Simulation summary

UBC (Cmcm), +2.4% biaxial strain in the (001) plane, other dimensions held | r²SCAN | softest optical mode frequency at q = 0 (negative if unstable) 120.6 cm-1
Li3BrI2 (Imm2) | PET-OMat-S (machine-learned potential) | softest optical mode frequency at q = 0 (negative if unstable) 41.99 cm-1
FrKLaAgCl6 (F-43m, no. 216) | GGA-PBEsol | softest optical mode frequency at q = 0 (negative if unstable) -53.02 cm-1 | average high-frequency dielectric constant 3.214 | R at 589 nm 10.08 % | n(589 nm) 1.930 | optical constant k at λ = 589 nm 0.000 | n(193 nm) 1.789
URh5Al2 (I4/mmm, no. 139) | GGA-PBEsol | softest optical mode frequency at q = 0 (negative if unstable) 107.7 cm-1
MgHgCdTe3 (P3m1, no. 156) | PET-OMAD-S (machine-learned potential) | softest optical mode frequency at q = 0 (negative if unstable) 10.79 cm-1
Na3CrF6 (P-31c, no. 163) | r²SCAN | softest optical mode frequency at q = 0 (negative if unstable) 69.53 cm-1
LaCoSb (I41md) | HSE (remark: doubtful: it relaxed to a cell whose proportions differ from the given one's by over 8%) | softest optical mode frequency at q = 0 (negative if unstable) 50.29 cm-1
CdBi2 (P-3m1, no. 164) | vdW-DF2 | softest optical mode frequency at q = 0 (negative if unstable) 56.82 cm-1
Ti2TaNbNi2Ge10 (I4/mmm, no. 139) | SevenNet-l3i5 (machine-learned potential) | softest optical mode frequency at q = 0 (negative if unstable) -82.16 cm-1
C4H8N2OS (P21/c), at 2 GPa | r2SCAN+D3(BJ) | softest optical mode frequency at q = 0 (negative if unstable) 60.51 cm-1
W2Ir3Pt3 (P-6m2, no. 187) | SevenNet-l3i5 (machine-learned potential) | softest optical mode frequency at q = 0 (negative if unstable) 77.11 cm-1
Be2Hf (P6/mmm), +1.5% uniaxial strain along [11-20] | r²SCAN | softest optical mode frequency at q = 0 (negative if unstable) 372.9 cm-1
SnSi3C2Ge2 (Cm, no. 8) | PET-OMat-S (machine-learned potential) | softest optical mode frequency at q = 0 (negative if unstable) 72.51 cm-1
TlTaF6 (R-3, no. 148) | GGA-PBEsol | softest optical mode frequency at q = 0 (negative if unstable) 34.41 cm-1 | average high-frequency dielectric constant 2.128 | long-wavelength index of refraction (isotropic average) 1.459 | birefringence (ne − no) 0.019
Ru3Cu2 (R-3m, no. 166) | GGA-PBEsol | softest optical mode frequency at q = 0 (negative if unstable) 64.95 cm-1
layered LiCrO2, uniaxial strain ε = -0.8% along [0001] | rigid-ion Morse (force field) (remark: not the ground state) | softest optical mode frequency at q = 0 (negative if unstable) 272.8 cm-1
TiWS3Se (P3m1, no. 156) | rVV10 | softest optical mode frequency at q = 0 (negative if unstable) 15.42 cm-1
Y2Pd2O5 (P4_2/m, no. 84) | r²SCAN | softest optical mode frequency at q = 0 (negative if unstable) 111.7 cm-1
Fe5GaAl4 (P4/mmm, no. 123) | SevenNet-l3i5 (machine-learned potential) | softest optical mode frequency at q = 0 (negative if unstable) 94.32 cm-1
LiHg2TlO4 (I-42m, no. 121) | GGA-PBEsol | softest optical mode frequency at q = 0 (negative if unstable) 20.60 cm-1
TaRhCoHg (I-4m2, no. 119) | SevenNet-0 (machine-learned potential) (remark: doubtful: it relaxed to a cell whose proportions differ from the given one's by over 8%) | softest optical mode frequency at q = 0 (negative if unstable) 75.54 cm-1
Na2SnTe3 (Cmc2_1, no. 36) | PET-MAD-S 1.6 (machine-learned potential) | softest optical mode frequency at q = 0 (negative if unstable) 33.18 cm-1
CuFeBi (P4/nmm, no. 129) | PET-OMat-S (machine-learned potential) | softest optical mode frequency at q = 0 (negative if unstable) 61.81 cm-1
Zr3P4 (I-43d, no. 220) | SevenNet-l3i5 (machine-learned potential) | softest optical mode frequency at q = 0 (negative if unstable) 87.13 cm-1